Computed values

[r²SCAN] beta-HgS in F-43m, (110) surface, 8.3 Å film: VBM depth below vacuum = 5.78 eV [experiment: HgS (phase not stated): ionisation energy = 5.9 eV (photoelectric threshold)]
[DFT-LDA] In2SbBi in P21/m, (010) surface, 9.7 Å film: work function = 4.32 eV
[PBE+D3(BJ)] BiSbSe2Te in R-3m, sheet, 1 layer: E_vac − E_CBM = 4.67 eV
[GGA-PBEsol] CoNi3GeSi3 in #6: average distance d_avg from Ni to the 10 nearest atoms = 2.492 Å, average distance d_avg from Co to the 10 nearest atoms = 2.462 Å